Simulation summary

| crystal | space group | case | theory | principal ⁷Li hyperfine value (smallest in size) [MHz] | principal ⁷Li hyperfine value (middle in size) [MHz] | principal ⁷Li hyperfine value (largest in size) [MHz] |
|---|---|---|---|---|---|---|
| wurtzite zinc oxide | P6$_3$mc | complex of lithium replacing zinc and copper replacing zinc, charge -1, spin 1/2, about Cs symmetry, nucleus: Li with 4 O at 1.96 to 2.03 Å, part of the defect, 3.12 Å from the atom with the most spin | hybrid DFT (HSE06) | -0.72 | -1.25 | 2.02 |
| beta-Ga2O3 | C2/m | Li on Ga's site, charge 0, spin 1, on the Ga site with 4 O at a mean 1.84 Å, about C1 symmetry, nucleus: Li with 4 O at 1.81 to 1.97 Å, part of the defect, 1.97 Å from the atom with the most spin | hybrid DFT (HSE06) | -0.77 | -2.06 | -6.01 |